| Formula | Space group | System | Functional | Remark | Result |
|---|---|---|---|---|---|
| trigonal CsCrSO6 | P312, no. 149 | - | HSE | doubtful: it includes the strain energy of another functional's geometry | formation energy -1.3 eV/atom |
| cubic trinickel tetrasulfide (Ni3S4) | Fd-3m, no. 227 | - | LAK | - | density of states within about 0.4 eV of the Fermi level 0.571 states/eV per atom |
| tetragonal Nb2WGe2 | P4/mbm, no. 127 | - | LDA (VWN) | - | density of states within about 0.2 eV of the Fermi level 0.622 states/eV per atom |
| AuAg | P4/nmm | - | HSEsol | - | density of states within about 0.2 eV of the Fermi level 0.243 states/eV per atom |
| GaAlSb2 | Cm | - | MACE-MPA-0 (machine-learned potential) | without LO-TO splitting | highest zone-center phonon 288 cm-1 |
| SrCaTi2N4 | P4mm | - | RPA@r²SCAN | - | formation energy -1.4 eV/atom |
| hexagonal Zr2Te | P63/mmc, no. 194 | at the lattice parameters of Ti2Te | HSE03 | - | density of states within about 0.2 eV of the Fermi level 0.288 states/eV per atom |
| monoclinic Co2Ru4Ni6Cu3 | C2/m, no. 12 | ε_[010] = -1.5%, uniaxial | HSE12 | doubtful | energy relative to the unstrained cell 0.930 meV/atom; uniaxial stress, positive in tension -2.237 GPa |
| MgTaAu6 | P4/mmm | - | HISS | without LO-TO splitting | highest zone-center phonon 213 cm-1 |
| tetragonal V5Te4 | I4/m, no. 87 | - | r²SCAN | doubtful: the cells may be in different spin or electronic states, so their differences needn't come from the stated change | magnetic moment 0.1 μB/atom |
| tetragonal HfMnRhFe | P-42m, no. 111 | - | r²SCAN | - | density of states within about 0.4 eV of the Fermi level 0.896 states/eV per atom; spin polarisation near the Fermi level -61.33 %; largest spin moment on one atom 3.756 μB |
| monoclinic NaLiInSbS4 | P2/m, no. 10 | - | HSE | - | mean distance from the In site to its 6 nearest neighbours 2.636 Å |